Calculated properties

crystal; case; method; remark; shortest Cl(adsorbate)–Cu(surface) bond length [angstrom]; d_max(Cl–Cu) to the surface [angstrom]; height h above the top non-H atom of the adsorbate-free slab [angstrom]
clean (111) surface of copper; "Cl atom (bonded to 3 Cu of the surface; one of 2 alike) of reacted SOCl2 (split into OS (on Cu) and 2 × Cl (on Cu)), coverage 1.14 per nm²"; r²SCAN+rVV10; other products may be lower; 2.34; 2.37; 1.9